Relaxed structures from a DFT study of an O vacancy near the interface of HfO2/SiO2 on Si(001) (model 2)

They can include metastable forms and reference structures, such as a clean host or a free molecule. Learned potentials proposed many of the starting structures, and made any amorphous part.

A periodic cell (H8Hf66O259Si244), relaxed in HSE06:
577
Lattice="10.8885 10.8885 0 -10.8885 10.8885 0 -0.2638 -0.329 39.0348" pbc="T T T"
O 7.949 7.975 0.225
O -2.945 7.946 0.251
O 2.727 8.074 0.286
O 2.722 18.979 0.326
O 2.677 13.42 0.41
O -8.218 13.465 0.367
Si 1.645 6.894 0.615
Si -1.884 9.145 0.59
Si 9.011 9.17 0.583
Si -4.064 6.85 0.72
Si 6.829 6.875 0.692
Si -9.306 12.312 0.747
Si -3.553 12.483 0.669
Si 7.353 12.512 0.671
Si 1.635 17.805 0.655
Si -1.919 3.432 0.76
Si -7.043 9.194 0.781
Si 3.828 9.193 0.768
Si 1.56 12.304 0.82
Si -1.937 14.304 0.753
Si -7.13 14.595 0.806
Si 3.738 14.585 0.815
Si -0.118 8.011 1.765
Si -0.13 18.919 1.783
Si -5.429 13.397 1.884
Si 5.462 13.406 1.882
Si -2.874 16.117 1.929
Si -0.114 2.524 1.978
Si -2.865 5.224 1.952
Si -0.132 13.431 2.009
Si 2.623 5.307 2.072
Si -5.529 8.02 2.114
Si 5.358 8.029 2.096
Si -8.221 10.732 2.068
Si -2.799 10.742 2.071
Si 2.666 10.714 2.094
Si 8.085 10.752 2.066
Si 2.612 16.194 2.085
Si -1.426 6.626 3.224
Si -1.439 17.515 3.22
Si 1.206 9.326 3.292
Si -6.799 12.088 3.336
Si 4.096 12.085 3.337
Si -4.204 14.8 3.342
Si 1.21 20.234 3.287
Si 1.211 3.939 3.35
Si 4.017 6.623 3.416
Si -4.194 9.42 3.422
Si 6.69 9.426 3.415
Si -1.379 12.027 3.416
Si 9.519 12.028 3.404
Si 1.2 14.838 3.372
Si 6.688 14.794 3.351
Si 4.012 17.506 3.426
Si -2.776 7.991 4.649
Si -2.784 18.882 4.644
Si -0.124 5.302 4.694
Si 2.597 7.998 4.68
Si -2.802 13.436 4.679
Si 8.096 13.431 4.678
Si -8.227 13.46 4.65
Si 2.66 13.458 4.65
Si -5.532 16.135 4.744
Si 5.359 16.132 4.75
Si -0.135 16.203 4.703
Si 2.594 18.895 4.677
Si -5.545 10.745 4.78
Si -0.054 10.668 4.75
Si 5.347 10.747 4.784
Si -0.052 21.564 4.751
Si -1.461 3.919 6.048
Si -4.144 6.635 6.032
Si 1.262 6.637 6.049
Si -9.564 12.078 6.032
Si 1.324 12.073 6.03
Si -1.467 14.809 6.05
Si -4.148 17.525 6.031
Si 1.257 17.536 6.05
Si -1.446 9.329 6.074
Si -6.933 9.355 6.062
Si 3.956 9.355 6.062
Si -4.154 12.105 6.078
Si 6.742 12.102 6.08
Si -6.905 14.796 6.082
Si 3.982 14.793 6.083
Si -1.447 20.219 6.068
Si -0.062 2.55 7.373
Si -2.81 5.28 7.413
Si 2.622 5.286 7.416
Si -5.538 7.984 7.384
Si -0.081 7.98 7.429
Si 5.349 7.984 7.385
Si -8.256 10.724 7.433
Si -2.809 10.716 7.413
Si 2.632 10.722 7.433
Si 8.082 10.714 7.415
Si -0.064 13.437 7.369
Si -5.514 13.455 7.434
Si 5.378 13.453 7.433
Si -2.815 16.171 7.413
Si 2.62 16.178 7.412
Si -0.084 18.874 7.431
Si -4.177 9.337 8.748
Si 6.712 9.336 8.748
Si -1.431 12.089 8.742
Si 9.459 12.089 8.744
Si 1.271 3.914 8.757
Si -1.449 6.625 8.772
Si 3.991 6.642 8.777
Si 1.268 9.353 8.783
Si -6.872 12.076 8.76
Si 4.018 12.074 8.758
Si -4.159 14.827 8.795
Si 1.27 14.803 8.753
Si 6.731 14.826 8.794
Si -1.452 17.514 8.771
Si 3.991 17.531 8.774
Si 1.267 20.244 8.784
Si -0.104 5.258 10.12
Si -2.813 7.985 10.12
Si -5.525 10.7 10.1
Si -0.131 10.693 10.112
Si 5.364 10.699 10.1
Si -8.226 13.452 10.09
Si -2.748 13.477 10.127
Si 2.662 13.453 10.086
Si 8.141 13.477 10.127
Si -0.105 16.146 10.117
Si -5.535 16.179 10.145
Si 5.354 16.179 10.143
Si -2.815 18.873 10.122
Si -0.13 21.582 10.115
Si 2.639 8.01 10.156
Si 2.639 18.898 10.154
Si -9.622 12.077 11.368
Si -4.124 12.065 11.387
Si 1.266 12.077 11.366
Si 6.764 12.064 11.386
Si -4.159 6.642 11.5
Si 1.231 6.626 11.462
Si -1.491 9.342 11.511
Si -6.868 9.377 11.51
Si 4.021 9.377 11.511
Si -6.874 14.79 11.489
Si 4.015 14.79 11.486
Si -4.159 17.529 11.502
Si 1.231 17.514 11.459
Si -1.491 20.23 11.512
Si -1.413 3.943 11.565
Si -1.413 14.831 11.565
Si 0.025 2.518 12.813
Si 2.605 5.275 12.791
Si -2.855 10.749 12.84
Si 8.034 10.749 12.839
Si -8.302 10.777 12.762
Si 2.586 10.777 12.761
Si -5.44 13.388 12.762
Si 0.026 13.407 12.812
Si 5.449 13.388 12.76
Si 2.604 16.163 12.789
Si -2.837 5.301 12.925
Si -0.145 7.949 12.86
Si -5.466 8.038 12.871
Si 5.421 8.035 12.873
Si -2.837 16.188 12.926
Si -0.145 18.835 12.859
Si -1.395 1.185 14.113
Si 4.005 6.627 14.095
Si 1.262 9.364 14.091
Si -6.916 12.141 14.084
Si -1.395 12.074 14.112
Si 3.973 12.142 14.081
Si 4.006 17.516 14.09
Si 1.262 20.253 14.088
Si 1.381 3.847 14.228
Si -4.155 14.705 14.234
Si 1.381 14.736 14.229
Si 6.734 14.706 14.232
Si -4.223 9.485 14.315
Si 6.666 9.483 14.312
Si -1.539 6.694 14.353
Si -1.538 17.58 14.354
Si -5.926 15.784 15.311
Si 4.964 15.787 15.307
Si -0.342 4.933 15.372
Si -8.078 8.174 15.36
Si 2.81 8.175 15.366
Si -0.236 10.542 15.434
Si -7.494 14.002 15.418
Si 3.398 14.004 15.415
Si -0.343 15.82 15.377
Si -0.236 21.429 15.433
Si -2.503 2.668 15.536
Si -6.011 10.544 15.535
Si 4.88 10.544 15.53
Si -2.505 13.555 15.537
Si -2.603 8.466 15.686
Si 8.286 8.465 15.684
O -1.458 3.866 15.9
O -7.015 9.3 15.893
O 3.875 9.302 15.893
O -1.459 14.752 15.901
O -1.354 9.471 16.003
O -1.354 20.359 16.002
O 2.092 7.479 16.648
H -10.477 11.175 16.614
H 0.411 11.177 16.614
O 2.09 18.36 16.637
H 5.267 5.244 16.727
O 0.451 5.351 16.71
H 5.268 16.137 16.724
O 0.444 16.237 16.719
O -2.838 12.788 16.935
O 8.055 12.791 16.935
O -5.834 11.29 16.983
O 5.065 11.291 16.977
O -7.096 13.596 16.989
O 3.803 13.599 16.984
O -3.318 8.327 17.173
O 7.569 8.326 17.17
Si 1.192 6.485 17.523
Si 1.19 17.376 17.521
Si -6.239 12.572 17.901
Si 4.657 12.572 17.894
O 0.023 7.359 18.206
O 0.025 18.26 18.2
Si -3.278 12.351 18.432
Si 7.616 12.351 18.431
O 2.132 5.639 18.541
O -3.309 10.714 18.5
O 7.586 10.714 18.496
O 2.132 16.539 18.544
Si -3.304 9.103 18.602
Si 7.583 9.104 18.598
O -4.803 12.953 18.591
O 6.091 12.95 18.592
O -6.99 7.445 19.085
O 3.917 7.415 19.081
O -7.292 12.38 19.148
O 3.598 12.371 19.134
O -1.992 8.606 19.421
O 4.143 9.947 19.389
O -6.721 9.967 19.412
O -2 19.486 19.423
O -2.232 2.034 19.539
O -4.557 8.541 19.497
O 6.328 8.547 19.491
O -2.24 12.926 19.539
Si -0.54 7.904 19.602
Si -0.54 18.796 19.598
Si 3.077 6.183 19.714
Si 3.074 17.09 19.716
Si 4.758 8.542 19.87
Si -6.126 8.551 19.882
Si -7.251 11.224 20.243
Si 3.633 11.21 20.223
O 4.169 5.152 20.266
O 0.579 8.777 20.3
O 4.177 16.067 20.258
O 0.572 19.674 20.301
O -0.919 17.486 20.546
O -0.409 3.808 20.563
O -0.921 6.601 20.557
O -0.41 14.693 20.567
Si -1.23 2.404 20.794
O -4.101 5.811 20.763
Si -1.234 13.291 20.793
O -4.114 16.688 20.758
O 2.03 6.578 20.916
O 2.224 10.773 20.941
O 2.025 17.474 20.919
O -0.145 1.161 20.985
O -8.66 10.776 20.956
O -0.156 12.04 20.976
Si -5.468 15.996 21.286
Si 5.425 16.012 21.28
O -6.622 8.375 21.434
O 4.261 8.376 21.423
O -6.306 11.575 21.49
O 4.587 11.555 21.466
Hf -2.62 6.713 21.691
Hf 1.961 8.519 21.726
O -3.896 10.482 21.726
O 7 10.472 21.703
O -5.307 14.453 21.684
O 5.586 14.464 21.661
Hf -2.627 17.602 21.67
Hf 1.949 19.415 21.733
Hf 0.256 5.246 21.814
Hf 0.248 16.145 21.812
Si -9.872 11.446 21.921
Si 1.012 11.438 21.904
O -2.095 2.455 22.171
O -1.777 8.651 22.235
O -2.097 13.34 22.173
O -1.776 19.528 22.228
Si -5.19 11.117 22.518
Si 5.708 11.111 22.494
O -4.053 7.966 22.638
O 6.835 7.964 22.632
Si -3.179 9.367 22.67
Si 7.715 9.364 22.657
O -10.217 10.035 22.695
O 0.679 10.029 22.687
O -1.674 5.451 22.795
O -5.795 5.762 22.794
O 5.093 5.758 22.796
O -1.691 16.344 22.783
O -9.225 12.484 22.926
O 1.657 12.485 22.902
O 0.585 7.378 22.983
O 0.574 18.275 22.988
O 0.017 3.727 23.063
O 2.047 5.036 23.132
O 0.003 14.633 23.068
O 2.033 15.937 23.135
O 6.095 12.384 23.429
O -7.959 8.206 23.528
O 2.938 8.199 23.528
O -4.805 12.385 23.464
Hf -5.958 7.725 23.617
Hf 4.938 7.719 23.618
Hf -5.477 14.424 23.621
Hf 5.428 14.42 23.598
O -5.479 9.989 23.679
O 5.424 9.991 23.664
Hf -1.752 3.341 23.908
Hf -1.764 14.232 23.909
Hf -0.512 8.874 24.031
O 8.165 10.075 24.038
Hf -0.528 19.776 24.042
Hf 1.637 3.204 24.126
O -2.741 10.063 24.062
Hf 1.634 14.09 24.098
O -3.667 3.993 24.257
O -7.194 13.685 24.318
O 3.695 13.697 24.272
O -3.681 14.878 24.277
Hf 1.972 6.573 24.469
Hf 1.959 17.476 24.475
O -1.92 7.735 24.983
O -1.937 18.639 25
O -0.11 2.429 25.212
O 3.839 6.537 25.159
Hf -4.185 11.271 25.219
Hf 6.707 11.272 25.194
O 8.284 12.755 25.245
O -0.115 13.314 25.19
O 3.828 17.451 25.168
O -4.723 7.501 25.277
O 6.161 7.503 25.281
O -2.608 12.753 25.253
O 0.666 5.239 25.358
O 0.094 10.263 25.414
O 0.653 16.152 25.378
O 0.082 21.168 25.423
O 0.669 7.841 25.623
O 0.656 18.747 25.626
O 5.234 15.243 25.825
O -1.775 4.489 25.908
O -5.657 15.221 25.864
O -1.772 15.382 25.906
O 2.067 3.346 26.144
Hf -0.904 6.344 26.123
O 5.85 12.833 26.101
O 2.062 14.242 26.108
Hf -0.918 17.255 26.143
O -5.035 12.817 26.164
Hf -1.077 0.849 26.28
Hf -1.066 11.726 26.26
Hf -3.701 3.588 26.373
Hf -3.384 8.551 26.45
O -5.149 10.008 26.43
O 5.731 10.017 26.412
Hf -6.962 13.573 26.432
Hf 3.932 13.592 26.378
Hf -3.694 14.471 26.394
Hf 7.481 8.562 26.465
O -2.655 10.48 26.524
O 8.219 10.486 26.513
Hf -5.7 6.267 26.731
Hf 5.188 6.253 26.735
Hf 0.246 3.71 27.024
Hf 0.236 14.62 26.992
Hf 1.214 9.436 27.14
O 3.09 8.716 27.247
Hf -9.682 9.465 27.151
O -7.57 11.777 27.185
O 3.356 11.799 27.161
O -7.806 8.757 27.283
O -4.033 5.218 27.506
O -1.912 7.551 27.483
O -4.019 16.114 27.511
O -1.929 18.47 27.5
O -1.15 13.224 27.648
O -1.154 2.337 27.674
O -4.624 7.754 27.836
O 6.234 7.755 27.845
O 0.035 0.054 27.887
O -0.146 5.562 27.862
O 0.051 10.938 27.872
O -0.188 16.451 27.88
Hf -6.367 10.09 28.12
Hf 4.505 10.079 28.096
O 3.825 6.082 28.201
O 3.829 17.029 28.214
O -3.619 13.691 28.311
O 7.247 13.672 28.279
O -7.04 14.256 28.339
O 3.883 14.297 28.268
O 1.117 2.674 28.515
O 0.766 8.058 28.508
O 1.126 13.582 28.471
O 0.752 18.962 28.497
O -4.421 10.08 29.08
O 6.436 10.072 29.062
O 2.372 10.238 29.103
Hf 2.855 12.653 29.104
Hf 2.746 7.552 29.188
O -8.524 10.265 29.194
Hf -8.062 12.59 29.153
Hf 2.731 18.533 29.228
Hf -0.965 7.117 29.299
O -6.227 11.735 29.342
Hf -0.985 18.06 29.312
Hf -0.424 1.376 29.448
O 4.626 11.705 29.368
Hf -0.412 12.296 29.401
Hf -3.708 4.481 29.505
Hf 6.602 12.153 29.541
Hf -3.728 15.395 29.52
O -6.456 8.584 29.631
O 4.395 8.573 29.625
O -2.26 11.593 29.62
O 8.589 11.602 29.612
Hf -4.258 12.155 29.552
O -1.996 5.429 29.735
O -2.062 16.41 29.769
Hf -4.495 8.106 29.885
Hf 6.355 8.105 29.901
Hf 4.128 15.609 29.936
Hf 4.104 4.633 30.008
O -4.957 6.004 29.956
O 5.88 5.998 29.973
O -2.363 8.39 30.091
O -2.411 19.304 30.118
O 5.675 14.07 30.222
O -5.209 14.05 30.257
O 2.675 5.916 30.465
O -9.485 12.135 30.52
O 1.42 12.131 30.487
O 2.693 16.874 30.475
O 2.962 14.092 30.68
O 2.907 3.143 30.826
O 10.462 10.437 30.809
O -0.38 10.427 30.861
O -0.455 13.846 30.866
O -0.437 2.847 31.034
O -0.166 6.452 31.009
O 1.918 8.167 31.013
Hf 1.606 10.115 31
O -0.197 17.396 31.025
O 1.86 19.126 31.033
Hf -9.287 10.201 31.19
Hf -2.382 10.299 31.27
Hf 8.476 10.301 31.264
O -3.056 3.821 31.363
O -3.054 14.727 31.366
O -3.836 11.992 31.488
O 7.022 12.002 31.48
Hf -1.2 4.72 31.572
Hf -1.221 15.657 31.571
O -4.128 9.199 31.673
O 6.673 9.24 31.675
Hf 1.346 13.74 31.813
Hf 1.347 2.702 32.025
O -7.54 10.429 32.054
O -5.933 15.594 32.131
O 4.923 15.608 32.096
Hf 1.57 6.506 32.235
Hf 1.551 17.464 32.234
O 2.936 10.528 32.332
Hf -4.724 13.746 32.325
Hf 6.115 13.748 32.292
O 0.796 15.531 32.434
O 0.797 4.574 32.458
O -5.48 7.393 32.548
O 5.327 7.432 32.58
O 4.646 12.485 32.75
O -9.785 11.615 32.929
O -6.141 12.465 32.9
Si -6.144 5.992 33.113
Si 4.763 5.985 33.146
Si -4.715 8.715 33.119
Si 6.038 8.802 33.12
O -2.066 10.343 33.236
O 8.814 10.317 33.232
O -1.884 5.364 33.287
O 3.191 6.185 33.347
Si -6.704 11.02 33.289
O 1.168 12.493 33.289
O -1.835 16.151 33.349
O 3.187 17.148 33.316
Si 3.993 11.16 33.378
O 0.582 7.536 33.59
O 0.587 18.496 33.609
O -5.634 9.882 33.746
O 5.064 9.957 33.699
O -3.497 8.419 34.15
O 7.241 8.521 34.176
O -4.312 14.2 34.182
O 6.493 14.19 34.171
O 1.567 2.611 34.39
O -5.286 5.755 34.447
O 5.685 5.763 34.444
Si -9.232 11.806 34.44
Si -2.352 9.522 34.603
Si 8.48 9.522 34.604
O -7.74 11.246 34.557
O 3.18 11.64 34.724
Si 1.722 12.371 34.813
Si -1.662 5.137 34.856
Si -1.563 15.922 34.915
O -0.705 3.814 35.017
Si 0.029 7.624 35.088
O -0.576 14.639 35.107
Si 0.015 18.5 35.106
Si -4.527 4.533 35.186
O -0.972 8.896 35.191
Si -4.449 15.428 35.199
O -1.062 19.716 35.202
Si 0.79 3.56 35.544
O -0.884 6.363 35.531
O -0.824 17.197 35.541
O -3.039 4.945 35.665
O -10.135 11.274 35.655
O -2.961 15.785 35.717
O 1.622 4.892 35.786
O -3.007 10.351 35.847
O 7.894 10.4 35.85
O 0.791 11.447 35.802
Si 0.88 14.347 35.801
O 1.679 15.737 35.924
O 1.317 7.525 36.106
O 1.314 18.42 36.118
O -5.395 15.18 36.483
O 5.447 15.178 36.491
Si 1.921 6.164 36.763
Si 1.919 17.072 36.815
O 0.727 2.651 36.874
Si 0.234 1.113 37.02
O 3.537 6.169 36.955
O 3.539 17.114 37.024
O -1.362 1.062 37.126
O -1.439 11.929 37.187
Si 0.159 12.053 37.173
O 0.538 13.637 37.241
Si -2.592 10.813 37.337
Si 8.344 10.859 37.327
Si 4.691 5.184 37.554
Si 4.664 16.073 37.579
O 1.143 5.893 38.174
O -1.95 9.582 38.195
O 8.978 9.633 38.202
O -3.827 11.499 38.163
O 7.124 11.564 38.151
O 1.113 16.831 38.214
O -10.02 11.34 38.341
H -1.814 3.498 38.411
O -5.13 6.009 38.436
O 5.755 6.06 38.4
H -1.831 14.375 38.41
O 3.974 4.092 38.48
O 0.766 11.299 38.465
O 3.921 14.971 38.477
H -6.68 9.45 38.603
H 4.189 9.47 38.598
